alpha-germanium(IV) nitride, biaxial ε_∥ = +1.2%, (11-20) plane
functional: HSEsol
calculated E_g^dir: 3.705 eV

ordered In0.75Al0.25As0.75P0.25 (space group R3m)
functional: HSE06
cell volume per atom: 26.3 Å3/atom